Simulation summary

Co₂VGa (Fm3̄m) / r2SCAN meta-GGA / net spin moment: 0.50 Bohr magnetons per atom; vs experiment: saturation moment per atom = 0.487 μB (L2_1)